DFT results

ε-hafnium dihydride [I4/mmm] by RPBE//rev-vdW-DF2 (remark: not checked against measurements) → Gf at 200 °C vs. solid Hf and H₂ gas at 1 bar (harmonic) -0.121 eV/atom, Gf at 300 °C vs. solid Hf and H₂ gas at 1 bar (harmonic) -0.071 eV/atom, Gf at 400 °C vs. solid Hf and H₂ gas at 1 bar (harmonic) -0.022 eV/atom
CrB-type VB [Cmcm] by optB88-vdW//rev-vdW-DF2 (remark: not checked against measurements) → free energy of formation at 200 °C from harmonic phonons -0.783 eV/atom, free energy of formation at 300 °C from harmonic phonons -0.776 eV/atom, free energy of formation at 400 °C from harmonic phonons -0.769 eV/atom
Ti₃Si [P4₂/n] by RPBE//rev-vdW-DF2 (remark: not checked against measurements) → free energy of formation at 200 °C from harmonic phonons -0.485 eV/atom, free energy of formation at 300 °C from harmonic phonons -0.483 eV/atom, free energy of formation at 400 °C from harmonic phonons -0.482 eV/atom
Pt₃Si [C2/m] by rev-vdW-DF2 (remark: not checked against measurements) → free energy of formation at 200 °C from harmonic phonons -0.499 eV/atom, free energy of formation at 300 °C from harmonic phonons -0.500 eV/atom, free energy of formation at 400 °C from harmonic phonons -0.501 eV/atom
hafnium tetraiodide [C2/c] by r2SCAN+rVV10//rev-vdW-DF2 (remark: not checked against measurements; has imaginary modes) → Gf at 200 °C vs. solid Hf and I2 gas at 1 bar (harmonic) -1.032 eV/atom, Gf at 300 °C vs. solid Hf and I2 gas at 1 bar (harmonic) -0.971 eV/atom, Gf at 400 °C vs. solid Hf and I2 gas at 1 bar (harmonic) -0.912 eV/atom
Sc₇Cl₁₂ [R-3] by optB88-vdW//rev-vdW-DF2 (remark: not checked against measurements; has imaginary modes; its phonons are doubtful; open d shells are described poorly without a U) → Gf at 200 °C vs. solid Sc and Cl₂ gas at 1 bar (harmonic) -1.791 eV/atom, Gf at 300 °C vs. solid Sc and Cl₂ gas at 1 bar (harmonic) -1.740 eV/atom, Gf at 400 °C vs. solid Sc and Cl₂ gas at 1 bar (harmonic) -1.689 eV/atom
Mn5Si3-type Zr5Si3 [P63/mcm] by optB88-vdW//rev-vdW-DF2 (remark: not checked against measurements) → free energy of formation at 200 °C from harmonic phonons -0.754 eV/atom, free energy of formation at 300 °C from harmonic phonons -0.750 eV/atom, free energy of formation at 400 °C from harmonic phonons -0.745 eV/atom
nickel trifluoride [R-3] by RPBE//rev-vdW-DF2 (remark: not checked against measurements; open d shells are described poorly without a U) → Gf at 200 °C vs. solid Ni and F₂ gas at 1 bar (harmonic) -1.153 eV/atom, Gf at 300 °C vs. solid Ni and F₂ gas at 1 bar (harmonic) -1.091 eV/atom, Gf at 400 °C vs. solid Ni and F₂ gas at 1 bar (harmonic) -1.029 eV/atom
D8m pentamolybdenum trisilicide by optB88-vdW//rev-vdW-DF2 (remark: not checked against measurements) → free energy of formation at 200 °C from harmonic phonons -0.302 eV/atom, free energy of formation at 300 °C from harmonic phonons -0.302 eV/atom, free energy of formation at 400 °C from harmonic phonons -0.302 eV/atom
tetragonal Ni₁₂P₅ by r2SCAN+rVV10//rev-vdW-DF2 (remark: not checked against measurements; has imaginary modes) → harmonic Gibbs free energy of formation at 200 °C from solid Ni and black phosphorus -0.510 eV/atom, harmonic Gibbs free energy of formation at 300 °C from solid Ni and black phosphorus -0.513 eV/atom, harmonic Gibbs free energy of formation at 400 °C from solid Ni and black phosphorus -0.516 eV/atom
ScF3 [R-3c] by rev-vdW-DF2 (remark: not checked against measurements; has imaginary modes) → Gf at 200 °C vs. solid Sc and F₂ gas at 1 bar (harmonic) -3.764 eV/atom, Gf at 300 °C vs. solid Sc and F₂ gas at 1 bar (harmonic) -3.705 eV/atom, Gf at 400 °C vs. solid Sc and F₂ gas at 1 bar (harmonic) -3.648 eV/atom
V₅P₃ [P6₃/mcm] by rev-vdW-DF2 (remark: not checked against measurements) → harmonic Gibbs free energy of formation at 200 °C from solid V and black phosphorus -0.767 eV/atom, harmonic Gibbs free energy of formation at 300 °C from solid V and black phosphorus -0.760 eV/atom, harmonic Gibbs free energy of formation at 400 °C from solid V and black phosphorus -0.753 eV/atom
Hf₃P [P4₂/n] by rev-vdW-DF2 (remark: not checked against measurements) → harmonic Gibbs free energy of formation at 200 °C from solid Hf and black phosphorus -0.790 eV/atom, harmonic Gibbs free energy of formation at 300 °C from solid Hf and black phosphorus -0.786 eV/atom, harmonic Gibbs free energy of formation at 400 °C from solid Hf and black phosphorus -0.782 eV/atom
ScZn₁₂ [I4/mmm] by r2SCAN+rVV10//rev-vdW-DF2 (remark: not checked against measurements; counts from a magnetic state of an element, which rev-vdW-DF2 finds nonmagnetic) → free energy of formation at 200 °C from harmonic phonons -0.159 eV/atom, free energy of formation at 300 °C from harmonic phonons -0.157 eV/atom, free energy of formation at 400 °C from harmonic phonons -0.155 eV/atom
Mo₄P₃ [Pnma] by optB88-vdW//rev-vdW-DF2 (remark: not checked against measurements) → harmonic Gibbs free energy of formation at 200 °C from solid Mo and black phosphorus -0.510 eV/atom, harmonic Gibbs free energy of formation at 300 °C from solid Mo and black phosphorus -0.508 eV/atom, harmonic Gibbs free energy of formation at 400 °C from solid Mo and black phosphorus -0.505 eV/atom
Ti₃B₄ [Immm] by optB88-vdW//rev-vdW-DF2 (remark: not checked against measurements) → free energy of formation at 200 °C from harmonic phonons -0.915 eV/atom, free energy of formation at 300 °C from harmonic phonons -0.911 eV/atom, free energy of formation at 400 °C from harmonic phonons -0.906 eV/atom